r2SCAN meta-GGA predicts that LaFeRhSi2 (P4/nmm) has a formation energy per atom of -0.8 eV atom⁻¹.